When B2CS in R3m is calculated with LDA (remark: doubtful: it includes the strain energy of another functional's geometry), the formation energy from the elements is -0.1 eV atom⁻¹.
When ordered Hg0.5Zn0.5S in P6_3mc is calculated with PET-MAD-S 1.6 (machine-learned potential), the formation energy from the elements is -0.6 eV atom⁻¹.
When Na6ZnSn2 in C2/m is calculated with LDA, the formation energy from the elements is -0.2 eV atom⁻¹.
When Al2TaSbO8 in P2 is calculated with r2SCAN, the formation energy from the elements is -2.8 eV atom⁻¹.
When ordered W0.25Mo0.75N in P-3m1 is calculated with LDA, the formation energy from the elements is -0.8 eV atom⁻¹.
When zinc silicon nitride (ZnSiN2) in R3m is calculated with PET-OMat-S+D3(BJ) (machine-learned potential), the formation energy from the elements is -0.6 eV atom⁻¹.
We ran r2SCAN on Ti2NbHfO8 in Cmm2 (remark: doubtful: it includes the strain energy of another functional's geometry) and found that its formation energy from the elements is -3.3 eV atom⁻¹.
We ran PBEsol on SnHgCaSe3 in P-6 (remark: doubtful: it relaxed to a cell whose proportions differ from the given one's by over 8%) and found that its formation energy from the elements is -0.6 eV atom⁻¹.
When InCo2Sb in P2_1 is calculated with PET-OMat-S (machine-learned potential), the formation energy from the elements is 0.2 eV atom⁻¹.
When Cd4SSeTe2 in P3m1 is calculated with PBE, the formation energy from the elements is -0.5 eV atom⁻¹.
We ran PBE on FeNi in Pm-3m and found that its formation energy from the elements is 0.1 eV atom⁻¹.
We ran SevenNet-l3i5 (machine-learned potential) on ordered In0.75Sc0.25N in P3m1 and found that its formation energy from the elements is -0.4 eV atom⁻¹.
We ran PBE on Al4ZnMgO8 in F-43m (remark: doubtful: it includes the strain energy of another functional's geometry) and found that its formation energy from the elements is -2.8 eV atom⁻¹.
When Pb2SSe in P-1 (P-1 order) is calculated with LAK (remark: doubtful: it includes the strain energy of another functional's geometry), the formation energy from the elements is -0.6 eV atom⁻¹.
When LiBSeTe in Pmm2 is calculated with PBE+D3(BJ) (remark: doubtful: it includes the strain energy of another functional's geometry), the formation energy from the elements is -0.2 eV atom⁻¹.
We ran PET-OMat-S (machine-learned potential) on a 2D sheet of ordered NbS1.5Se0.5 and found that its formation energy from the elements is -1.0 eV atom⁻¹.